First-principles data

Ba2GeO4 in Pnma; r²SCAN; B/G ratio: 2.60; longitudinal sound velocity: 4.40 km s⁻¹; transverse sound velocity: 2.22 km s⁻¹; v_m: 2.49 km s⁻¹; Debye temp.: 274 K; amorphous limit of the lattice thermal conductivity: 0.67 W/mK
Sr2LaMg2In2 intermetallic in R-3m, rhombohedral; r²SCAN; cell volume per atom: 35.3 Å³ per atom
SnGeOF2 in C2/m; r2SCAN+rVV10; E_form: -1.95 eV atom⁻¹
Ta6FeSn2 intermetallic in P-62m, hexagonal; r²SCAN; Ta–Fe nearest-neighbor distance: 2.47 angstrom; Ta–Sn nearest-neighbor distance: 2.86 angstrom
Ba2Gd(BO3)2Cl in P2_1/m, monoclinic, 155Gd Mössbauer resonance; r²SCAN; gadolinium isomer shift δ_IS (rel. to source in SmPd3 matrix): 0.53 mm/s; quadrupole coupling eQV_zz at the Gd site: -1.26 mm/s; main component V_zz of the EFG tensor at Gd: -2.86 ×10²¹ V/m²; EFG asymmetry parameter η at the Gd site: 0.01
β′-AgZn; r²SCAN; average QTAIM charge of Ag: -0.31 e; average QTAIM charge of Zn: 0.31 e
La6CoRu2 intermetallic in P2_1/c, monoclinic, 99Ru Mössbauer resonance; r²SCAN; Ru isomer shift relative to Ru metal: 0.09 mm/s; quadrupole coupling eQV_zz at the Ru site: -0.70 mm/s; main component V_zz of the EFG tensor at Ru: -9.08 ×10²¹ V/m²; EFG asymmetry parameter η at the Ru site: 0.07
Gd3OsAl3Ge2 in P-62m; r²SCAN; bare conduction-electron plasma energy E_p: 2.18 eV; lowest plasmon frequency: 15.30 eV; solar absorptivity of the opaque material: 53 %; T_lum (film thickness 10 nm): 24 %; width of the hyperbolic region: 0.00 eV; interband ε_2 averaged over 800–2500 nm: 14
potassium beryllium tin fluoride K2Be2SnF8 in R-3m, rhombohedral; r2SCAN shifted to the HSE06 gap; static index of refraction (electronic only): 1.56; high-frequency relative permittivity: 2.42; refractive index at 589 nm: 1.57; long-wavelength birefringence: 0.002; Δn(589 nm): 0.007; reciprocal dispersive power: 42
Zr2CoPdCu2In2 in P-4m2, tetragonal; r²SCAN; Zr 4d partial density of states at the Fermi level per eV per Zr atom: 0.60; Co 3d partial density of states at the Fermi level per eV per Co atom: 0.39; Pd 4d partial density of states at the Fermi level per eV per Pd atom: 0.089; Cu 3d partial density of states at the Fermi level per eV per Cu atom: 0.12; In 5s partial density of states at the Fermi level per eV per In atom: 0.010; In 5p partial density of states at the Fermi level per eV per In atom: 0.20
Ba4Ag in P4/nbm; r²SCAN; N(E_F): 1.20 per eV per atom
Hf3Cu2Zn9 intermetallic in Immm, orthorhombic; r²SCAN; cell volume per atom: 15.1 Å³ per atom